Computed values

[r2SCAN+rVV10] Ba2BeZrS5 (No. 36): minimum Be–S interatomic distance = 2.04 Å, minimum Zr–S interatomic distance = 2.49 Å, minimum Ba–S interatomic distance = 3.01 Å
[r2SCAN meta-GGA] Ca2Cu3AlGe4 (No. 115): minimum Cu–Ge interatomic distance = 2.39 Å, minimum Al–Ge interatomic distance = 2.55 Å, minimum Ca–Cu interatomic distance = 3.09 Å
[r2SCAN meta-GGA] SmPd2Ge2 (No. 139): first-neighbor distance r(Ge–Ge) = 2.45 Å, minimum Pd–Ge interatomic distance = 2.51 Å, minimum Sm–Ge interatomic distance = 3.26 Å
[r2SCAN meta-GGA] Nb4Mo2Ga3C3 (No. 15): minimum Mo–C interatomic distance = 2.13 Å, minimum Nb–C interatomic distance = 2.17 Å, minimum Mo–Ga interatomic distance = 2.74 Å
[r2SCAN meta-GGA] PuRu2 (No. 227): first-neighbor distance r(Ru–Ru) = 2.66 Å, minimum Pu–Ru interatomic distance = 3.12 Å
[r2SCAN meta-GGA] Pt2AuGe4 (No. 166): minimum Pt–Ge interatomic distance = 2.51 Å, minimum Pt–Au interatomic distance = 2.72 Å
[r2SCAN+rVV10] CsRb3Au2P2 (No. 6): minimum Au–P interatomic distance = 2.40 Å, minimum Rb–P interatomic distance = 3.42 Å, minimum Cs–P interatomic distance = 3.55 Å
[r2SCAN meta-GGA] Na4AuSn (No. 69): first-neighbor distance r(Au–Au) = 2.72 Å, minimum Na–Au interatomic distance = 2.97 Å, first-neighbor distance r(Sn–Sn) = 3.00 Å, first-neighbor distance r(Na–Na) = 3.13 Å
[r2SCAN meta-GGA] Y3Au4Zn7 (No. 12): minimum Au–Zn interatomic distance = 2.56 Å, first-neighbor distance r(Zn–Zn) = 2.59 Å, minimum Y–Au interatomic distance = 3.01 Å, minimum Y–Zn interatomic distance = 3.07 Å
[r2SCAN+U+rVV10] KBaFe2Br8 (No. 1): minimum Fe–Br interatomic distance = 2.34 Å, minimum Ba–Br interatomic distance = 3.24 Å, minimum K–Br interatomic distance = 3.40 Å
[r2SCAN meta-GGA] Y2ScHfP4 (No. 10): minimum Hf–P interatomic distance = 2.65 Å, minimum Sc–P interatomic distance = 2.68 Å, minimum Y–P interatomic distance = 2.79 Å
[r2SCAN+rVV10] CsGeClF2 (No. 11): minimum Ge–F interatomic distance = 1.83 Å, minimum Ge–Cl interatomic distance = 2.39 Å, minimum Cs–F interatomic distance = 3.04 Å
[r2SCAN meta-GGA] YHf2Ir3 (No. 123): minimum Hf–Ir interatomic distance = 2.74 Å, minimum Y–Ir interatomic distance = 3.09 Å
[r2SCAN meta-GGA] La2Rh4Ge3P (No. 115): minimum Rh–Ge interatomic distance = 2.43 Å, minimum Rh–P interatomic distance = 2.43 Å, minimum La–Ge interatomic distance = 3.19 Å
[r2SCAN meta-GGA] Sc2CH2 (No. 164): minimum Sc–H interatomic distance = 2.12 Å, minimum Sc–C interatomic distance = 2.30 Å
[r2SCAN meta-GGA] TiNbNi6 (No. 187): first-neighbor distance r(Ni–Ni) = 2.46 Å, minimum Nb–Ni interatomic distance = 2.54 Å, minimum Ti–Ni interatomic distance = 2.54 Å
[r2SCAN+rVV10] Y8GeTe3Se3 (No. 166): minimum Y–Se interatomic distance = 2.83 Å, minimum Y–Ge interatomic distance = 2.84 Å, minimum Y–Te interatomic distance = 3.06 Å
[r2SCAN+rVV10] Fr4RbP4 (No. 8): first-neighbor distance r(P–P) = 2.18 Å, minimum Rb–P interatomic distance = 3.45 Å, minimum Fr–P interatomic distance = 3.59 Å
[r2SCAN+rVV10] KMg4Bi3 (P4/mmm): minimum Mg–Bi interatomic distance = 2.89 Å, minimum K–Bi interatomic distance = 3.93 Å
[r2SCAN+rVV10] Sr8Ga2O (No. 12): minimum Sr–O interatomic distance = 2.48 Å, first-neighbor distance r(Ga–Ga) = 2.62 Å, minimum Sr–Ga interatomic distance = 3.25 Å
[r2SCAN+U] LiWP2O7 (No. 4): minimum P–O interatomic distance = 1.51 Å, minimum Li–O interatomic distance = 1.97 Å, minimum W–O interatomic distance = 2.10 Å
[r2SCAN+U] PbLaCoSbO6 (No. 7): minimum Sb–O interatomic distance = 1.98 Å, minimum Co–O interatomic distance = 2.10 Å, minimum La–O interatomic distance = 2.43 Å, minimum Pb–O interatomic distance = 2.50 Å
[r2SCAN meta-GGA] Co2Pd (I4/mmm): first-neighbor distance r(Co–Co) = 2.37 Å, minimum Co–Pd interatomic distance = 2.63 Å
[r2SCAN meta-GGA] K2MoI4O14 (C2/c): minimum Mo–O interatomic distance = 1.72 Å, minimum I–O interatomic distance = 1.79 Å, minimum K–O interatomic distance = 2.74 Å